tetragonal scheelite bismuth vanadate [I4_1/a], -3% strain along [001], no Poisson relaxation
functional: DFT (PBEsol)
hole conductivity effective mass (directional harmonic mean): 1.060 m0
strain-induced change in total energy: 6.919 meV atom⁻¹
uniaxial tensile stress (negative in compression): -6.063 GPa

anti-rutile dititanium nitride
functional: SG4
electronic DOS in a window of about ±0.2 eV centered on the Fermi energy: 0.476 states/eV per atom

C14H6Br2O2 [P-1], at 2 GPa
functional: DFT-LDA
theoretical minimum direct band gap: 1.072 eV

CuTeBiSe [R3m]
functional: DFT (PBEsol)
remark: doubtful: two programs disagree under PBEsol
theoretical energy gap: 0.24 eV